DFT results

| formula | symmetry | system | method | remark | result |
|---|---|---|---|---|---|
| Ba2FeWO6 double perovskite | Fm-3m | point defect Au(Fe), sublattice concentration 1/4 | DFT-r2SCAN | doubtful: the run may have ended in a false, metastable or unconverged electronic or spin state | mean density of states in a window of roughly ±0.4 eV centred on EF 0.217 states/eV per atom; spin polarization ratio near the Fermi energy -77.06 % |
| Nb6WIr | Amm2 | Sn substituting for Nb (site 2 of 4), 8.33% Sn | DFT-HSE06 | - | mean density of states in a window of roughly ±0.4 eV centred on EF 0.509 states/eV per atom |
| LaNiGe | P4/nmm | - | DFT-PBEsol | - | mean density of states in a window of roughly ±0.4 eV centred on EF 0.866 states/eV per atom |
| Nb2MoZn | P4/mmm | point defect Cu(Zn), dopant: Cu, 25% | LDA (VWN) | - | mean density of states in a window of roughly ±0.4 eV centred on EF 0.615 states/eV per atom |